DFT-PBEsol predicts that GaB₂N₂P [I4̄m2] (biaxial ε∥ = +2.4%, (001) plane) has a strain normal to the (001) plane of -1.586 %. MACE-MPA-0+D3(BJ) (machine-learned potential) gives InGa5NP4As [R3] a transverse speed of sound in a polycrystal of 2.804 km/s and an elastic Debye temperature of 345.0 K.